Calculated properties

r2SCAN on HSE06 geometries run on Ge, pair made of a H interstitial and a substitutional Si dopant, at the measured lattice, charge 0, spin 1/2, about C3v symmetry, nucleus: Ge with 4 Ge at 2.44 to 2.45 Å, 5.91 Å from the atom with the most spin, mean of 3 alike (remark: this charge is never the stable one; probably depends on the cell's size; the isotropic part lacks core polarization) finished: isotropic ⁷³Ge hyperfine constant = -19.8 MHz, ⁷³Ge dipolar hyperfine constant T (A∥ = a_iso + 2T) = -0.53 MHz
PBEsol on HSE06 geometries run on α-quartz GeO2 (space group P3121), Y on Ge's site, charge +1, spin 1, about C1 symmetry, nucleus: Ge with 4 O at 1.72 to 1.81 Å, 4.04 Å from the atom with the most spin (remark: a lower, rearranged state exists; the ground state is unsure; the isotropic part lacks core polarization) finished: isotropic ⁷³Ge hyperfine constant = 8.27 MHz, ⁷³Ge dipolar hyperfine constant T (A∥ = a_iso + 2T) = 0.14 MHz